Computed values

Calculations on the breakup of surface-bound Rh(CH₂CHCH₂)(CO)₂ into adsorbed Rh(CH₂CHCH₂)(CO) and CO fragments on the (211) face of rhodium already carrying 1.9 CH₂CHCH₂ per square nanometer (surface cell area 1.07 nm²) with rev-vdW-DF2 (remark: the layer rearranges into a higher form than its reference, and a lower one may exist) yield a Rh-C distance in the transition state (breaking bond) of 2.52 Å, a magnitude of the transition state's imaginary frequency (rigid slab) of 244 cm-1, a net Bader charge on the adsorbate in the transition state of -0.53 e and a zero-point correction to the forward barrier of -0.03 eV.